## Zn on In's site with added H near the interface of amorphous HfO2 on amorphous In2O3, 3.1 Å into the amorphous In2O3 from interface 1
HISS results
remark: one site in one model; involves a charge at which the stack's own anions bond to each other; its depth differs with its charge; the same calculation in HSE06 missed its lab check
defect level (+2/0) above EV of a-In2O3: 1.71 eV